DFT results

We ran ωB97M-V/SMD//B3LYP-D4 with no outer waters on aqueous [WO2(C2H4NO2)(OH)(H2O)] (distorted octahedral, singlet, ligand bound by 1 O on N and 1 carbonyl O, protonated at amide N; ligand, in any protonation state: acetohydroxamate) and found that its Wiberg bond order from W to the ligand's O on N is 0.56, its Wiberg bond order from W to the ligand's carbonyl O is 0.34, its min. Wiberg BO for W–O(oxo) is 1.63, its maximum tungsten–oxo bond order (Wiberg) is 1.67, its bond order between tungsten and coordinated OH⁻ from Wiberg analysis is 0.81 and its W–OH2 Wiberg bond index is 0.18.